DFT results

## the reaction Ru(tmm)(CO)3* → Ru(CO)3* + tmm* on Ru(0001), tmm: trimethylenemethane
rev-vdW-DF2 results
remark: DFT didn't follow the whole path
d(Ru–C) at the transition state for the bond being cleaved: 2.17 Å
TS imaginary mode frequency with a frozen slab (absolute value): 141 cm-1
total net Bader charge of the adsorbed species in the TS geometry: -1.18 e
ZPVE correction to the forward barrier height: -0.06 eV